First-principles data

[vdW-DF-cx] MgZn3O4 (010) surface (space group Cm), 8.1 Å slab: electron affinity = 4.01 eV
[HSEsol] ZnIn2S4, neutral V(Zn) in a sheet, 28 atoms per supercell (remark: doubtful): electron affinity = 7.28 eV